Q: What does HSE give for Ge on Si's site next to interstitial C in diamond cubic Si in Fd-3m (charge +1, spin 1/2, about Cs symmetry, nucleus: Si with 4 Si at 2.34 to 2.36 Å, 3.31 Å from the atom with the most spin, mean of 2 alike) (remark: sensitive to the k-mesh; rough, as it's sensitive to the k-mesh; the isotropic part lacks core polarization)?
A: The ²⁹Si A-tensor principal component of least magnitude is -21.2 MHz, the middle principal silicon-29 HFC value by magnitude is -21.8 MHz and the largest-magnitude principal value of the ²⁹Si hyperfine tensor is -36.9 MHz.